First-principles data

N diffusion along the Σ3(111)[1$\bar{1}$0] symmetric tilt GB in bcc Ta was studied in r²SCAN (remark: this method missed its lab check), where its E$_{m}$ of interstitial N along [1$\bar{1}$0] equals 2.45 eV and its E$_{m}$ of interstitial N along [11$\bar{2}$] equals 2.45 eV.

Within r2SCAN+rVV10, the band of the wag of NH2 bonded to two Ir (the higher in wavenumber of 2 such; one mode per cell) at the reacting site after the step N2H4 → NH2* + NH2* (N2H4 dissociates at its N-N bond) on clean Ir(111) (A$_{cell}$ = 1.0 nm²) (remark: not checked against measurements; the product may have lower forms) is found to have an infrared band strength per cell for out-of-plane polarisation of 0.1 km/mol.

Within RPBE ΔSCF on r2SCAN+rVV10 geometries, a C atom (bonded to 2 H and 2 C; one of 2 alike) of intact adsorbed Ru(EtCp)2 on clean Rh(111) (surface coverage 1.01 nm⁻²) (remark: not checked against measurements; partly dissociated, with a bond stretched by over 18%) is found to have a core-level C 1s binding-energy shift (relative to C bonded to 2 H and 2 C in gaseous Ru(EtCp)2, after adding the adsorbate-free surface's work function) of -0.58 eV.

wurtzite Al0.75Sc0.25N with O on 6.25% of the anion sites and compensating vacancies on 2.08% of the cation sites ((0001) film at 0% biaxial strain, one quasi-random Al35Sc12N45O3 cell, uniform polarization reversal through the layered hexagonal structure) was studied in PBEsol, where its ferroelectric polarization P$_{s}$ along c, half of the total reversal 2P_s equals 111.5 μC/cm2.